Simulation summary

According to PBEsol, the (010) surface of AgTlSe (Pnma) (6.9 Å film) has an ionization potential of 4.74 eV.

According to rVV10, an isolated sheet of FePTe3 (#12) (1L) (remark: doubtful) has a D(E) averaged from about 0.2 eV below to about 0.2 eV above E_F of 0.552 states/eV per atom.

At the PBE level, Hf on the Na site in BaNaP6 (#8) (1 out of 4) shows a substitutional energy of -0.20 eV.

According to HSE06+D3(BJ), ordered Cd0.5Zn0.5Te (#160) has a computed E_g (direct) of 1.454 eV.

According to LDA, Ni3Sn3Bi (#8) has a D(E) averaged from about 0.4 eV below to about 0.4 eV above E_F of 0.464 states/eV per atom.

According to PBEsol, the (110) surface of Co2ZnSn (P4/mmm) (6.4 Å film) has an average nearest-neighbor distance ⟨d_NN⟩ of 2.489 angstrom, a z_max − z_min of the slab's atomic positions of 4.831 angstrom and a min. internuclear distance of 2.408 angstrom.

At the PBEsol level, ordered Ta0.5Nb0.5P (#7) shows a K_0 of 211 GPa.

At the r2SCAN level, Al on the Ge site in nickel germanate (Ni2GeO4) (#141) (1 out of 4) shows an a-axis lattice constant of 5.780 angstrom, a c of 8.231 angstrom, a mean distance between the dopant and its 4 nearest neighbours of 1.801 angstrom and a volume change per atom of -1.210 %.

At the r2SCAN+D3(BJ) level, Zn on the In site in InBSb2 (#115) (x_Zn = 25%) shows a D(E) averaged from about 0.4 eV below to about 0.4 eV above E_F of 0.190 states/eV per atom.

According to PBEsol, the PtAl (110) surface (#123) (film 9.1 angstroms in thickness) has a vacuum work function of 4.97 eV.

At the HSE06 level, a neutral O interstitial in SnPtSSe3 (Pm) (24-atom cell) shows a computed maximum bandgap in the neighbourhood of the Fermi energy of 0.749 eV and a computed occupied-unoccupied gap of 0.749 eV.

At the PBE+D3(BJ) level, Pt3SSe5 (#146) shows a computed bandgap energy of 0.00 eV.